Simulation summary

ZrW$_{2}$MoSe$_{7}$S (Pm); r²SCAN+D3(BJ); density of states within about 0.4 eV of the Fermi energy 0.253 states/eV per atom; excess enthalpy over a mechanical mixture of Pmm2 ZrW$_{2}$MoS$_{8}$ and Pmm2 ZrW$_{2}$MoSe$_{8}$ 8.145 meV atom⁻¹
orthorhombic MnCoSi (Pnma); GAM (remark: doubtful: the average over energy may be far from the value at the Fermi level itself, and can even change the other way); density of states within about 0.4 eV of the Fermi energy 0.466 states/eV per atom